{"compound": "B1 Fe6 Ge2 (112̄0)", "space_group": "P6̄2m", "system": "Fe-terminated, with 2 Fe and Ge₂B beneath and, on the other side, Fe-terminated, with 2 Fe beneath", "method": "r²SCAN", "mean surface energy γ [J/m^2]": 1.88, "directionally averaged mean tensile surface stress f [N/m]": 2.2}
{"compound": "Cu2 Ga1 La1 O7 Sr2 (310)", "space_group": "Ima2", "system": "Ga-terminated, with O beneath and, on the other side, Cu-terminated, with Cu and Sr beneath", "method": "r²SCAN", "mean surface energy γ [J/m^2]": 1.17, "directionally averaged mean tensile surface stress f [N/m]": 0.1}
{"compound": "CuGeSiP3", "space_group": "Cm", "system": "(001) surface, ending in half a plane of Cu over P", "method": "r²SCAN", "mean surface energy γ [J/m^2]": 1.05, "directionally averaged mean tensile surface stress f [N/m]": 1.4}
{"compound": "Ca1 F2 N2 (001)", "space_group": "C2/m", "system": "F-terminated, with Ca beneath and, on the other side, N-terminated, with N beneath", "method": "r2SCAN+rVV10", "mean surface energy γ [J/m^2]": 0.074, "cleavage energy Ecl [meV Å⁻²]": 9.2, "directionally averaged mean tensile surface stress f [N/m]": 0.0}
{"compound": "LaTiNbIr2", "space_group": "I-4m2", "system": "(103) surface, ending in Ti over Ir and, on the other side, ending in Nb over Ir", "method": "r²SCAN", "mean surface energy γ [J/m^2]": 1.78, "directionally averaged mean tensile surface stress f [N/m]": 2.3}
{"compound": "In1 La2 (101̄0)", "space_group": "P6̄m2", "system": "terminated by 2 La, with LaIn beneath and, on the other side, LaIn-terminated, with LaIn beneath", "method": "r²SCAN", "mean surface energy γ [J/m^2]": 0.91, "directionally averaged mean tensile surface stress f [N/m]": 0.6}
{"compound": "antiperovskite Ce3AlN", "space_group": "Pm-3m", "system": "(100) surface, ending in Ce2N over CeAl and, on the other side, ending in CeAl over Ce2N", "method": "r²SCAN", "mean surface energy γ [J/m^2]": 0.94, "directionally averaged mean tensile surface stress f [N/m]": 0.7}
{"compound": "InIrO4", "space_group": "P21/c", "system": "(100) surface, ending in O over Ir and, on the other side, ending in O over In", "method": "r²SCAN", "mean surface energy γ [J/m^2]": 1.89, "directionally averaged mean tensile surface stress f [N/m]": 2.5}
{"compound": "Ca8Al3", "space_group": "P-1", "system": "(001) surface, ending in 3 Ca over Al and, on the other side, ending in 2 Ca over Ca", "method": "r²SCAN", "mean surface energy γ [J/m^2]": 0.61, "directionally averaged mean tensile surface stress f [N/m]": 0.8}
{"compound": "Pt1 S1 (001)", "space_group": "P4₂/m", "system": "terminated by half a layer of Pt, with 2 S beneath", "method": "r²SCAN", "mean surface energy γ [J/m^2]": 1.40, "directionally averaged mean tensile surface stress f [N/m]": 1.9}
{"compound": "W3Mo", "space_group": "P4/mmm", "system": "(001) surface, ending in WMo over 2 W and, on the other side, ending in 2 W over WMo", "method": "r²SCAN", "mean surface energy γ [J/m^2]": 4.19, "directionally averaged mean tensile surface stress f [N/m]": 2.6}
{"compound": "B2 Nb2 Ru1 (001)", "space_group": "P4/mnc", "system": "terminated by 4 Nb, with Ru beneath and, on the other side, Ru-terminated, with 4 B beneath", "method": "r²SCAN", "mean surface energy γ [J/m^2]": 3.61, "directionally averaged mean tensile surface stress f [N/m]": 2.1}